Calculated properties

We ran an optimally tuned hybrid (PBE-based) on Ag2CuVTe4 [No. 111] and found that its tuned short-range exact-exchange admixture is 12.4 % and its spatial spread of the Wannier orbital on which the hybrid functional is tuned is 3.87 Å². We ran an optimally tuned hybrid (PBE-based) on Ga2SiSe [No. 122] and found that its tuned short-range exact-exchange admixture is 23.8 % and its spatial spread of the Wannier orbital on which the hybrid functional is tuned is 2.47 Å². We ran an optimally tuned hybrid (PBE-based) on Rb2AgVS4 [No. 70] and found that its tuned short-range exact-exchange admixture is 30.5 % and its spatial spread of the Wannier orbital on which the hybrid functional is tuned is 7.80 Å².